1. α-cristobalite SiO2(101) with 4.9 single silanols per nm², reaction O-HfI3* + H2O → O-HfI2(OH)* + HI (co-reactant's ligand exchange; following O-H* + HfI4 → O-HfI3* + HI; the grafted Hf is bonded to one O and one OH of the surface), 1.63 nm² cell: rev-vdW-DF2//r2SCAN+rVV10 (remark: r2SCAN+rVV10 missed its lab check on barriers) activation energy (largest minimum-to-saddle rise) 0.97 eV, transition state energy with respect to the isolated reactants -0.06 eV, reverse reaction barrier, largest minimum-to-saddle-point rise 0.25 eV
2. silicon (100)-(2×1) with a single fluorine on each dimer atom, etch step F(g) → F (on its neighbour Si), with the surface's Si-Si parted (the first reaction of F• near the C-Si back bond of (*Si)2CF2; once the site has reacted with 1 F2; C in place of the reacting Si atom), lateral cell area of 1.18 nm²: r2SCAN+rVV10 (remark: this method missed its lab check on barriers; a barrierless path may exist; a lower path may exist; another bond may react more easily; its electronic state is in doubt; semilocal DFT tends to lower or remove radicals' barriers; the etchant has already bound at the start; the path was followed in a higher electronic state; the saddle may be that of another motion) E_TS − E_IS 0.58 eV, TS energy relative to separated reactants -2.74 eV